initially unpassivated platinum (111) surface with iodine adsorbed to an areal density of 3.7 atoms/nm², periodic surface cell, 0.80 nm² in area by r2SCAN+rVV10 (remark: from a provisional projection; r2SCAN+rVV10's magnetism here may be an artefact) → average I-Pt ICOHP for added I at an fcc hollow site bonded to 3 Pt -1.67 eV, mean ICOBI bond order of the I–Pt bonds of an fcc-site I adatom bonded to 3 Pt 0.28